DFT results

reconstructed amorphous Si$_{3}$N$_{4}$ with NH$_{2}$ and NH, plus 5.2 HF per nm², recoil ejection of NH3 from the surface, kick along the outward normal to the group NH3 as a whole, which has no covalent bonds to the surface and whose N lies 2.21 Å below the highest atom, 1.16 nm² cell at 0 K, one trajectory after a recoil of 0.5899 eV | r2SCAN molecular dynamics (remark: may be off, as the trajectory didn't conserve energy well; a learned potential made the glass) | largest displacement in the slab (as the NH3 comes clear): 0.23 Å